Simulation summary

(001)-oriented monoclinic Sc2Pd3Au4 surface [C2/m], slab thickness = 8.0 Å / BLYP / density of states within about 0.2 eV of the Fermi level: 0.416 states/eV per atom
PtAg3 [Pm-3m], (311) surface, 6.0 Å film / PBEsol / density of states within about 0.2 eV of the Fermi level: 0.315 states/eV per atom
rhombohedral LaScP2 [R-3m] / LDA / density of states within about 0.2 eV of the Fermi level: 0.149 states/eV per atom
(100)-oriented tetragonal UNCl surface [P4/nmm], slab thickness = 11.4 Å / PBEsol (remark: doubtful) / density of states within about 0.2 eV of the Fermi level: 1.828 states/eV per atom / spin polarisation near the Fermi level: 99.73 %